First-principles data

Si: the Si(001) surface with 1 Cl and 2 F added, and 1 Si removed, structure 7a7225 by PBEsol => energy relative to the initial configuration 0.39 eV